Computed values

Q: What does DFT-r2SCAN give for an I_{Se} center in a sheet of InGaSeTe (sublattice concentration 1/9) (remark: doubtful)?
A: The workfunction is 4.19 eV.

Q: What does DFT-r2SCAN give for the (11-20) surface of hexagonal SrMgGa4 in No. 191 (t_film = 9.1 Å) (remark: doubtful)?
A: The workfunction is 3.67 eV.

Task: estimate the MS-PBEl result for the (101) surface of tetragonal VCu2 in No. 139 (t_film = 9.8 Å).
Answer: workfunction 4.36 eV

Q: What does DFT-HSE06 give for the (110) surface of TaNbW2 in P4/mmm (4.5 Å film)?
A: The workfunction is 4.68 eV.

Task: estimate the TASK result for the (001) surface of monoclinic RuAsSe in No. 14 (t_film = 14.1 Å) (remark: doubtful).
Answer: workfunction 4.67 eV

Task: estimate the DFT-HSE06 result for a (10-10) film of Mg2Eu (thickness ≈ 11 Å, Ca substituted for the outermost Eu).
Answer: workfunction 3.05 eV

Task: estimate the WC result for a sheet of InSbTe2 (remark: doubtful).
Answer: workfunction 4.02 eV

Task: estimate the DFT-PBEsol result for the (010) surface of orthorhombic HfPtSi2 in No. 31 (t_film = 17.1 Å).
Answer: workfunction 3.81 eV

Task: estimate the DFT-PBEsol result for the (010) surface of orthorhombic V5Ir in No. 65 (t_film = 12.5 Å).
Answer: workfunction 4.77 eV

Q: What does DFT-r2SCAN give for the (100) surface of monoclinic CSi7 in No. 12 (t_film = 11.2 Å)?
A: The workfunction is 4.49 eV.

Task: estimate the DFT-PBEsol result for a (010) film of Ce2Ru2Al (thickness ≈ 10 Å, La substituted for the outermost Ce).
Answer: workfunction 2.45 eV

Q: What does vdW-DF3-opt1 give for the (110) surface of cubic LaYRuPd in No. 216 (t_film = 7.4 Å)?
A: The workfunction is 3.53 eV.

Q: What does r2SCAN+SOC give for the (10-11) surface of hexagonal Sc2Se in No. 194 (t_film = 8.9 Å)?
A: The workfunction is 3.35 eV.

Task: estimate the DFT-HSE06 result for the (100) surface of orthorhombic Hf3CSb in No. 63 (t_film = 5.2 Å).
Answer: workfunction 3.59 eV

Q: What does DFT-r2SCAN give for the (100) surface of tetragonal CoPt3 in No. 139 (t_film = 3.8 Å)?
A: The workfunction is 5.31 eV.

Task: estimate the DFT-PBEsol result for the (100) surface of orthorhombic Mg2Pd5Al in No. 55 (t_film = 8.1 Å).
Answer: workfunction 4.16 eV